Computed values

With r2SCAN meta-GGA, we obtain for O at an interstitial site in Ta₃Al₂C (space group No. 213) a binding energy of an extra oxygen atom to the host lattice of 2.02 eV, a ΔV on adding one O atom of 7.6 Å3 and a total magnetic moment of the cell with one extra O atom relative to the pristine cell of 0.00 μB.
Calculations on O at an interstitial site in Ti₂SiC MAX phase with r2SCAN meta-GGA yield a binding energy of an extra oxygen atom to the host lattice of 2.93 eV, a ΔV on adding one O atom of 5.9 Å3 and a total magnetic moment of the cell with one extra O atom relative to the pristine cell of 0.00 μB.
Calculations on O at an interstitial site in FeCo₇ (space group No. 225) with r2SCAN meta-GGA yield a binding energy of an extra oxygen atom to the host lattice of 0.42 eV, a ΔV on adding one O atom of 10.0 Å3 and a total magnetic moment of the cell with one extra O atom relative to the pristine cell of 0.76 μB.
Calculations on O at an interstitial site in Nb₃AlC (space group No. 63) with r2SCAN meta-GGA yield a binding energy of an extra oxygen atom to the host lattice of 2.77 eV, a ΔV on adding one O atom of 6.7 Å3 and a total magnetic moment of the cell with one extra O atom relative to the pristine cell of 0.00 μB.
With r2SCAN meta-GGA, we obtain for O at an interstitial site in Ti₃NbAl₂ (space group No. 164) a binding energy of an extra oxygen atom to the host lattice of 4.33 eV and a ΔV on adding one O atom of 6.0 Å3.
With r2SCAN meta-GGA, we obtain for O at an interstitial site in Sc₅S₇ (space group No. 12) a binding energy of an extra oxygen atom to the host lattice of 2.92 eV, a ΔV on adding one O atom of 13.8 Å3 and a total magnetic moment of the cell with one extra O atom relative to the pristine cell of 0.00 μB.
Calculations on O at an interstitial site in Nb₃Si (space group No. 82) with r2SCAN meta-GGA yield a binding energy of an extra oxygen atom to the host lattice of 3.06 eV, a ΔV on adding one O atom of 7.4 Å3 and a total magnetic moment of the cell with one extra O atom relative to the pristine cell of 0.00 μB.
Calculations on O at an interstitial site in Ga₂SiTe (space group No. 122) with r²SCAN+rVV10 (remark: with the framework broken) yield a binding energy of an extra oxygen atom to the host lattice of 2.57 eV.
Calculations on interstitial O in TaW3 (space group Fm-3m) with r2SCAN meta-GGA yield a binding energy of an extra oxygen atom to the host lattice of 0.67 eV, a ΔV on adding one O atom of 9.0 Å3 and a total magnetic moment of the cell with one extra O atom relative to the pristine cell of 0.00 μB.
With r2SCAN meta-GGA, we obtain for O at an interstitial site in Co₇NiSi₁₆ (space group No. 225) a binding energy of an extra oxygen atom to the host lattice of 1.06 eV, a ΔV on adding one O atom of 10.7 Å3 and a total magnetic moment of the cell with one extra O atom relative to the pristine cell of 0.00 μB.
Calculations on O at an interstitial site in MoRu₇ (space group No. 187) with r2SCAN meta-GGA yield a binding energy of an extra oxygen atom to the host lattice of -0.44 eV, a ΔV on adding one O atom of 10.9 Å3 and a total magnetic moment of the cell with one extra O atom relative to the pristine cell of 0.00 μB.
With r²SCAN+rVV10, we obtain for interstitial O in Ge2SbTe4 (space group C2/m) a binding energy of an extra oxygen atom to the host lattice of 1.14 eV, a ΔV on adding one O atom of 39.7 Å3 and a total magnetic moment of the cell with one extra O atom relative to the pristine cell of 0.00 μB.
With r2SCAN meta-GGA, we obtain for interstitial O in Ba₂LaO₃ (space group No. 71) a binding energy of an extra oxygen atom to the host lattice of 4.30 eV, a ΔV on adding one O atom of 22.5 Å3 and a total magnetic moment of the cell with one extra O atom relative to the pristine cell of 0.00 μB.
With r2SCAN meta-GGA, we obtain for interstitial O in V3B2 (space group P4/mbm) a binding energy of an extra oxygen atom to the host lattice of 1.87 eV, a ΔV on adding one O atom of 7.1 Å3 and a total magnetic moment of the cell with one extra O atom relative to the pristine cell of 0.00 μB.
With r²SCAN+U, we obtain for interstitial O in Ruddlesden-Popper Sr3Fe2O6 (space group I4/mmm) (remark: may include the filling of a band) a binding energy of an extra oxygen atom to the host lattice of 0.30 eV.
With r2SCAN meta-GGA, we obtain for interstitial O in Mo2Si (space group I4/mcm) a binding energy of an extra oxygen atom to the host lattice of 0.88 eV, a ΔV on adding one O atom of 9.7 Å3 and a total magnetic moment of the cell with one extra O atom relative to the pristine cell of 0.00 μB.